Simulation summary

fluorinated α-Al2O3(0001) with 10.2 F/nm², reaction Al* + F* + SiH4(g) → AlH* + SiH3F(g) at a top Al atom (originally bonded to 3 F and 3 O), reconstructed surface, 1.37 nm² cell / rev-vdW-DF2//r²SCAN+rVV10 (remark: not checked against measurements; a state may be metastable; the starting site has a lower form; the surface has many rebuilt forms, and lower ones may exist) / ΔE of ligand uptake 0.61 eV
a-In–Ga–Zn–O with cation ratio In:Ga:Zn = 10:1:1, In atom (bonded to 6 O at 2.10 to 2.29 Å), quenched, defect-free, sample ID 4 / LAK on r²SCAN geometries (remark: such values missed their lab check, which had only other elements; a learned potential made the glass) / C_Q (e²qQ/h) of ¹¹⁵In -140 MHz